Computed values

Q: What does PBE0-D3(BJ) give for the gas-phase reaction GeF4(SMe2) → GeF4 + Me2S?
A: The d_reactant(Ge-S), leaving ligand is 2.535 angstrom, the total Mayer-Wiberg bond order to the leaving ligand is 0.43, the relaxed force constant of the cleaved bond, before cleavage is 48 N/m, the Bader charge of the leaving ligand in the reactant is 0.22 e and the ΔE_elec for dissociation into unrelaxed fragments is 119 kJ mol⁻¹.